Computed values

At the r2SCAN+U level, CuCrMo<sub>2</sub>O<sub>8</sub> [No. 2] shows a net spin moment of 0.00 μB per atom.